At the RPBE ΔSCF on r²SCAN+rVV10 geometries level, a surface Ni atom (bonded to 6 Al and 4 Ni, and to C of the adsorbate; level with the adsorbate-free surface's top heavy atom) beside adsorbed MgCp2 (with a ligand detached from its metal) on bare (110) face of NiAl (1.08 nm⁻² coverage) (remark: its lab check passed, but had no case like this; partly dissociated, with a bond stretched by over 18%) shows an EB(Ni 2p3/2) (EF = 0, calibrated to one experimental line) of 852.73 eV and a Ni 2p3/2 core-level shift with respect to the substrate line of -0.14 eV.

According to r²SCAN ΔSCF on r²SCAN+rVV10 geometries, a surface Ni atom (bonded to 9 Ni, and to Cl and Mo of the adsorbate; 0.1 Å above the adsorbate-free surface's top heavy atom; one of 2 alike) beside the adsorbed product of the step MoCl5 → MoCl4* + Cl* on bare Ni(111) (coverage 1.20 per nm²) (remark: its lab check passed, but had no case like this; its calibration, in a metal, may not carry over; the product may have lower forms; about the mean of a spin-split line) has an EB(Ni 2p3/2) (EF = 0, calibrated to one experimental line) of 852.04 eV.

According to RPBE ΔSCF on r²SCAN+rVV10 geometries, a surface Ni atom (bonded to 4 Si, and to Cl of the adsorbate; 0.2 Å above the adsorbate-free surface's top heavy atom) beside intact adsorbed SiMe2Cl2 on clean NiSi(010) (Pnma setting, b the shortest axis) (0.89 nm⁻² coverage) (remark: its lab check passed, but had no case like this; the thin slab distorts; the surface is metastable, as it has a lower form; its calibration, in a metal, may not carry over; at best metastable, as a reacted form is lower) has an EB(Ni 2p3/2) (EF = 0, calibrated to one experimental line) of 852.83 eV.